Simulation summary

crystal & space group & functional & result \\
\hline
FrAg3S2 & P-3m1 & HSE06+BSE & optical transition energy (median) 4.972 eV \\
IrCo6Ni5 & Cmmm & r2SCAN meta-GGA & N(E) within ~0.4 eV of EF 0.858 states/eV per atom; electron spin polarization in an energy window around EF -63.20 %; maximum site-projected spin moment 2.021 μB \\